First-principles data

[r2SCAN+rVV10] clean In0.5Ga0.5As(110) surface, etch step *GaCl2 + HCl(g) → *GaCl2-Cl + H (on 1 As), where Cl is shared with Ga (HCl splitting its H-Cl bond; once the site has reacted with 2 HCl), supercell cross-section 1.46 nm² (remark: the alloy is an ordered stand-in; the reference surface relaxed to a lower form; the site starts with other ligands than the equation's): length of the new Ga-Cl bond in the product = 2.35 Å